When the (100) surface of lanthanum germanide (LaGe) in #63 (6.8 Å thick) is calculated with HISS, the electronic DOS in a window of about ±0.2 eV centered on the Fermi energy is 0.724 states/eV per atom.